Simulation summary

Crystal  Symmetry  Case  Method  Remark  Result
aqueous-phase Al–N bond scission by HF + H<sub>3</sub>O⁺ in the AlN model cluster Al(OH)<sub>2</sub>(H<sub>2</sub>O)-NHAl(OH)<sub>2</sub>(H<sub>2</sub>O)  -  3 further explicit waters, etchant at 1 mol/L, its parts already together, a path on which the metal first binds the new group  r2SCAN-D4/SMD//B3LYP-D4  this method missed its lab check; includes the metal's uptake of water; the metal may hold too few waters; forms with a further bridge, which can be much lower, were left out  Gibbs energy of the reactant complex relative to the separated reactants (25 °C) -74.8 kJ/mol; Gibbs energy of the first transition state relative to the separated reactants (Al-F forms and H transfer, 25 °C) -21.4 kJ/mol; Gibbs energy of the intermediate relative to the separated reactants (with the bond whole and a new group other than water on the metal, 25 °C) -102.5 kJ/mol; Gibbs energy of the second transition state relative to the separated reactants (Al-N breaks and H transfer, 25 °C) -30.5 kJ/mol; Gibbs energy of the product complex relative to the separated reactants (25 °C) -129.4 kJ/mol
TiCl4 adsorbed on AlN(0001), with OH on three in four of the top Al atoms and H2O on the rest  -  coverage 1.00 per nm², intact  r2SCAN+rVV10  not checked against measurements; the slab has an unscreened polarization field; the surface is metastable, as it has a lower form; a bond of the surface opens  adsorption energy (negative if bound) -0.50 eV
4H-SiC  P63mc  vacancy of C next to a vacancy of Si, on the hexagonal site of Si and the quasi-cubic site of C, net spin 2 μB at charge 0 and 1 μB at charge -1, in a metastable form at charge -1  hybrid DFT (HSE06)  the spin is unsure  mass-weighted displacement ΔQ between the charge states (0/-1) 0.87 amu^½ Å; largest displacement of an atom between the charge states (0/-1) 0.06 Å
H_O in a-InZnO (In:Zn = 1:1)  -  charge -1, with H bonded to Zn at 1.73 Å, Zn at 1.77 Å, and 2.54 Å from the nearest O  DFT (r2SCAN)  a learned potential made the glass; this method's wavenumbers just missed their lab check  highest harmonic wavenumber of H 1264 cm-1; Bader charge of H -0.46 e
gaseous HOI  -  name: hypoiodous acid  ωB97X-D3(BJ)  -  harmonic wavenumber (mode 1 of 3 in ascending order) 632 cm-1; harmonic wavenumber (mode 2 of 3 in ascending order) 1107 cm-1; harmonic wavenumber (mode 3 of 3 in ascending order) 3852 cm-1
one adsorbed Ag atom on an Co(0001) substrate  -  unreacted with the surface  RPBE  the same calculation in r2SCAN+rVV10 missed its lab check  binding energy against the free atom (positive if bound) 1.95 eV
bare Ru(0001) vs. methylated a-SiO<sub>2</sub> as a SiOCH model (2.8 nm⁻² Si-CH<sub>3</sub>, 1.4 nm⁻² OH)  -  initial uptake of bis(acetylacetonato)dicarbonylruthenium after the inhibitor aniline (100 Pa; a layer with a one-molecule gap in each cell wherever it stays), precursor at 10 Pa  transition-state theory on rev-vdW-DF2//r2SCAN+rVV10 (no better than guessing on published processes)  this method missed its lab check on sticking probabilities; first steps on ideal surfaces, not a film's selectivity; one patch of a glass that a learned potential made; the slab may have a lower form; this approach missed its lab check on selectivity; uptake on Ru(0001) may be too high; uptake on SiOCH is rough  log10 of the uptake rate on Ru(0001) over that on SiOCH (150 °C) 12.4; log10 of the uptake rate on Ru(0001) over that on SiOCH (250 °C) 11.4; log10 of the uptake rate on Ru(0001) over that on SiOCH (350 °C) 10.7
lanthanum-doped HfO<sub>2</sub> in the polar Pca2_1 phase, La on 6.25% of cation sites with compensating V_O on 1.56% of O sites  -  (111) film at -1% biaxial strain, one quasi-random Hf30La2O63 cell  DFT (PBEsol)  not checked against measurements  lattice constant a 5.233 Å; lattice constant b 5.027 Å; lattice constant c 5.080 Å
tetragonal P42/nmc HfO<sub>2</sub> with Sr substituting 6.25% of the cation sites and charge-compensating vacancies on 3.12% of the O sites  -  clamped to the polar phase's (111) plane at 0% biaxial strain, in its own lowest orientation, one quasi-random Hf30Sr2O62 cell  DFT-LDA  not checked against measurements; the tetragonal cell is distorted, and is tetragonal only on average  mean optical permittivity 5.05
MoOCl<sub>3</sub> adsorbed on the Mo/N-terminated (001) surface of β-Mo<sub>2</sub>N  -  -  detailed balance with unit sticking on optB88-vdW//rev-vdW-DF2  the same calculation in rev-vdW-DF2 missed its lab check on binding energies  log10 of the desorption rate constant in s⁻¹ (200 °C) -39.2; log10 of the desorption rate constant in s⁻¹ (300 °C) -28.9; log10 of the desorption rate constant in s⁻¹ (400 °C) -21.7
wurtzite ZnO  -  O-site As, neutral, 1 unpaired electron  DFT (PBEsol)  sensitive to a small gap between the defect's levels  stretching force constant between As and Zn (the 2 nearest Zn) 7.9 eV/Å²; stretching force constant between As and Zn (the 3rd nearest Zn) 7.3 eV/Å²; stretching force constant between As and Zn (the 4th nearest Zn) 5.9 eV/Å²
the reaction cyclo[C(CHCH)CCHCHCH]* → cyclo[C(CHC)CCHCHCH]* + H* on Rh(211)  -  -  harmonic transition-state theory on optB88-vdW//rev-vdW-DF2  the same calculation in rev-vdW-DF2 missed its lab check on barriers  log10 of the forward rate constant in s⁻¹ (200 °C) 7.1; log10 of the forward rate constant in s⁻¹ (300 °C) 8.2; log10 of the forward rate constant in s⁻¹ (400 °C) 8.9; log10 of the backward rate constant in s⁻¹ (300 °C, per site at unit coverages) 7.0
gas-phase reaction BH2(vinyl) → BH3 + C2H2  -  -  r2SCAN-D4//PBE0-D3(BJ)  not checked against measurements  reaction enthalpy at 298 K 221.4 kJ/mol
cleavage of the Ge–O bond by aqueous HF<sub>2</sub>⁻ in the Ge(OH)F<sub>2</sub>-OGe(OH)<sub>3</sub> cluster model of GeO<sub>2</sub>  -  3 further explicit waters, etchant at 1 mol/L, associative path  PBE0-D3(BJ)/SMD//B3LYP-D4  this method missed its lab check  Gibbs energy barrier at 25 °C (largest rise from the reactants or any minimum reached first, even off the path) 34.2 kJ/mol; log10 of the Eyring rate per bond in s⁻¹ (25 °C, 1 mol/L of etchant) 6.8
amorphous In-Ga-Zn oxide (In:Ga:Zn = 5:1:3)  -  O atom (bonded to 2 In and 1 Zn; 2.67 Å from the defect) at an O vacancy holding two H (charge +2; as one H on metal and a hydroxyl; the missing O was bonded to 3 In and 1 Ga; nearest metals Ga at 1.8 Å, In at 2.3 Å, In at 2.3 Å, In at 2.3 Å and In at 3.5 Å)  HSE06 on r2SCAN geometries  such values missed their lab check; a learned potential made the glass  quadrupole coupling C_Q of ¹⁷O 3.88 MHz
perovskite GdScO3  -  (001) film at -1% biaxial strain, space group P21/m, pseudocubic axes a ≤ b  DFT (PBEsol)  not checked against measurements  lattice constant a 3.900 Å; lattice constant b 3.900 Å; lattice constant c 3.976 Å; volume per formula unit 60.39 Å³; mean bond angle at the anions that join octahedra 141.1 degrees; largest deviation of a cell angle from 90° 2.9 degrees